Simulation summary

| compound | space group | system | theory | result |
|---|---|---|---|---|
| tetragonal FeCuS | #129 | - | r2SCAN | lowest optical phonon at the zone centre (negative if imaginary) 70.57 cm⁻¹ |
| tetragonal LuMgNO | #123 | biaxial ε<sub>∥</sub> = +1%, (110) plane | rev-vdW-DF2 | volume 12.2 Å³/atom |
| n = 3 Ruddlesden-Popper Ba<sub>4</sub>Pb<sub>3</sub>O<sub>10</sub> | - | - | MACE-MPA-0 (machine-learned potential) | bulk modulus 87 GPa |
| hexagonal MoP | #187 | - | r2SCAN | density of states within about 0.4 eV of the Fermi level 0.392 states/eV per atom; shear modulus (Hill average) 145.2 GPa; Young's modulus (Hill average) 359.8 GPa; elastic constant C11 364.4 GPa; elastic constant C12 124.9 GPa; elastic constant C13 151.9 GPa |